DFT results

Within PBE+D3(BJ), a nanosheet of rhombohedral BiAsSe₂Te (R3m) (1L) is found to have a hole mass (harmonic mean over directions) of 0.654 m_e.
Within GGA-PBEsol, triclinic BiSbAs₂O₁₀ (P1̄) (remark: doubtful) is found to have a hole mass (harmonic mean over directions) of 2.892 m_e.
monoclinic Sn₄ZrHfS₈Se₄ (Cm) was studied in rev-vdW-DF2, where its hole mass (harmonic mean over directions) equals 0.327 m_e.
monoclinic Al₄GaIn₂PAs₆ (Cm) was studied in GGA-PBE, where its hole mass (harmonic mean over directions) equals 0.155 m_e and its energy of mixing from Ga3Al4PAs6 and In3Al4PAs6 in the Cm structure equals -0.194 meV/atom.
Within GGA-PBEsol, Ge2ZrTiO8 (I-4) (remark: doubtful) is found to have a hole mass (harmonic mean over directions) of 1.530 m_e.
monoclinic InSc₅O₉ (Cm) was studied in GGA-PBEsol, where its hole mass (harmonic mean over directions) equals 1.190 m_e and its energy of mixing from In2O3 and Sc2O3 in the C2/m structure equals 18.06 meV/atom.
NaLi3Cu4O4 (Imm2) was studied in r²SCAN, where its hole mass (harmonic mean over directions) equals 4.382 m_e and its energy of mixing from LiCuO and NaCuO in the I4/mmm structure equals 47.37 meV/atom.
Within GGA-PBE, rhombohedral NbTaLiNaO₆ (R3) (remark: doubtful) is found to have a hole mass (harmonic mean over directions) of 2.945 m_e.
monoclinic Cd₅PbSeS₄Te (Cm) was studied in GGA-PBE, where its hole mass (harmonic mean over directions) equals 1.845 m_e and its energy of mixing from PbCd5Se5Te and PbCd5S5Te in the Cm structure equals 2.219 meV/atom.
Within r²SCAN, YAl4GaN6 (C2) is found to have a hole mass (harmonic mean over directions) of 0.582 m_e.
A nanosheet of orthorhombic Sn₂SbS₂I₃ (Cmc2₁) (2L) was studied in rev-vdW-DF2, where its hole mass (harmonic mean over directions) equals 1.746 m_e.
cubic Zn₂NaKF₆ (Fm3̄m) was studied in GGA-PBEsol (remark: doubtful), where its hole mass (harmonic mean over directions) equals 1.119 m_e.
Within BLYP, rhombohedral lanthanum aluminum oxide (remark: doubtful) is found to have a hole mass (harmonic mean over directions) of 1.699 m_e.
Within GGA-PBEsol, trigonal PbGe₂Si₃C₆ (P31m) is found to have a hole mass (harmonic mean over directions) of 0.498 m_e, a shear modulus (Hill average) of 142.2 GPa, a Young's modulus (Hill average) of 339.9 GPa, a highest zone-centre vibration of the computed cell of 805.1 cm⁻¹, an energy of mixing from GeSiC2 and PbSiC2 in the P3m1 structure of -10.21 meV/atom and a Poisson's ratio (Hill average) of 0.195.
Within GGA-PBE, monoclinic Ag₂P₂TeS₅ (Cm) is found to have a hole mass (harmonic mean over directions) of 1.086 m_e.
Within GGA-PBEsol, tetragonal ZrHf₃O₈ (I4̄2m) (remark: doubtful) is found to have a hole mass (harmonic mean over directions) of 1.276 m_e.
Within GGA-PBEsol, Y3BiO4S2 (Amm2) (remark: doubtful) is found to have a hole mass (harmonic mean over directions) of 1.394 m_e.
Within DFT-LDA, trigonal TiHf₃Si₂C₆ (P31m) is found to have a hole mass (harmonic mean over directions) of 0.607 m_e.
rhombohedral Al₈As₃PSb₄ (R3m) was studied in GGA-PBEsol, where its hole mass (harmonic mean over directions) equals 0.199 m_e and its energy of mixing from Al2AsSb and Al2PSb in the R3m structure equals 0.991 meV/atom.
A nanosheet of rhombohedral antimony(III) sulfide (R3̄m) (2L) was studied in LDA (VWN), where its hole mass (harmonic mean over directions) equals 0.883 m_e.
rhombohedral Ta₄Li₃NaO₁₂ (R32) was studied in r²SCAN (remark: doubtful), where its hole mass (harmonic mean over directions) equals 4.333 m_e.
AlInO3 (R3c) was studied in r²SCAN, where its hole mass (harmonic mean over directions) equals 2.736 m_e.
Within DFT-LDA, MoTeSe (C2/m) is found to have a hole mass (harmonic mean over directions) of 1.129 m_e.
Within GGA-PBE, rhombohedral AlIn₄P₃As₂ (R3m) (remark: doubtful: the gap is so narrow that the bands may be inverted) is found to have a hole mass (harmonic mean over directions) of 0.085 m_e.